Q: What does DFT-HSE06 give for YLu (space group P-3m1) (4 + 4 superlattice)?
A: The density of states within about 0.4 eV of the Fermi energy is 1.393 states/eV per atom.

Task: estimate the DFT-r2SCAN result for Ti2AlO (space group P6_3/mmc).
Answer: density of states within about 0.4 eV of the Fermi energy 0.569 states/eV per atom

Q: What does HSEsol give for cubic triniobium tin?
A: The density of states within about 0.4 eV of the Fermi energy is 0.959 states/eV per atom.

Q: What does DFT-PBEsol give for LiSmTe2 (space group R-3m)?
A: The density of states within about 0.4 eV of the Fermi energy is 2.102 states/eV per atom, the DOS spin polarization near E_F is 86.82 % and the largest atomic spin magnetic moment is 5.292 μ_B.

Task: estimate the DFT-HSE06 result for PdAu (space group Fd-3m) (2 + 2 superlattice).
Answer: density of states within about 0.4 eV of the Fermi energy 0.337 states/eV per atom

Q: What does DFT-PBEsol give for Sc4Hf2TlIn (space group P4/mmm) (1 + 1 superlattice)?
A: The density of states within about 0.4 eV of the Fermi energy is 0.987 states/eV per atom, the arithmetic mean of the Voigt and Reuss shear moduli is 45.48 GPa, the Hill-averaged Young's modulus is 114.7 GPa, the c11 is 139.6 GPa, the c12 is 31.98 GPa and the c13 is 69.45 GPa.

Task: estimate the MS2 result for LiMgYAg (space group F-43m) (1 + 1 superlattice).
Answer: density of states within about 0.4 eV of the Fermi energy 0.822 states/eV per atom

Q: What does OFR2 give for Cr6CuPt (space group Pm-3) (1 + 1 superlattice)?
A: The density of states within about 0.4 eV of the Fermi energy is 1.230 states/eV per atom.